According to DFT-PBEsol, AgLiNi₄Zr₄ in P4/mbm has a mean atomic volume of 16.1 Å³ per atom.

According to DFT (LDA), Ge2PbCl7F in Cm has a conduction-band effective mass of 1.29 mₑ.